First-principles data

compound; case; theory; remark; result
Pca2_1 Hf₀.₅Zr₀.₅O₂ (011) slab in vacuum (8 cation layers); polar axis c, Hf and Zr in alternate planes, with 2 H2O taken up on each face and 1 × (H⁺ taken off on the positive face and H⁺ added on the negative face) per 37 Å² cell; PBEsol on r2SCAN+rVV10 geometries; "not checked against measurements; the bare film is only metastable"; H₂O adsorption energy per cell relative to the bare film (negative = favorable) -6.661 eV
a free-standing (001) film of 6 cation layers cut from polar orthorhombic (Pca21) ZrO2; polar axis c, with 2 H2O taken up on each face per 27 Å² cell, faces named by its polarization as cut; PBEsol on r2SCAN+rVV10 geometries; "the same calculation in r2SCAN+rVV10 missed its lab check; the film left that phase as it relaxed, and what it became depends on the search; rough, as the bare film leaves this phase"; average adsorption energy E_ads per H₂O molecule, referenced to the clean slab (negative if favourable) -1.358 eV